First-principles data

Task: estimate the a dielectric-dependent hybrid with spin–orbit coupling result for Ba0.5Sr0.5Zr0.5Sn0.5O3/Ba0.5Pb0.5Zr0.5Hf0.5O3 on Ba0.5Pb0.5Zr0.5Hf0.5O3(001).
Answer: hole barrier from the first layer into the second -0.867 eV, calculated first layer's gap 6.456 eV and calculated second layer's gap 4.440 eV

Task: estimate the a dielectric-dependent hybrid with spin–orbit coupling result for the interface of PbZr0.25Sn0.75O3 with SrHf0.75Sn0.25O3 on KTaO3(001) (remark: this method failed a lab check: barrier for electrons).
Answer: electron barrier from the first layer into the second 2.410 eV